Crystal & Symmetry & Case & Method & Remark & Thermodynamic transition level 0/-1 above the valence band edge for -2% biaxial strain on (001), in the most stable defect orientation [eV] & Thermodynamic transition level 0/-1 above the valence band edge for +2% biaxial strain on (001), in the most stable defect orientation [eV] \\
\hline
diamond-cubic Ge & #227 & interstitial F atom complexed with the vacancy, ground-state configuration in each charge state & HSE06 & the spin is unsure; it may have changed its form & 0.338 & 0.136 \\